| Compound | Case | Method | Remark | Shortest interfacial As-Pt bond, adsorbate As to substrate Pt [Å] |
|---|---|---|---|---|
| AsH3 on an otherwise clean Pt(111) surface | intact molecule, surface coverage 0.94 nm^-2 | RPBE | at best metastable, as a reacted form is lower in r2SCAN+rVV10 | 2.38 |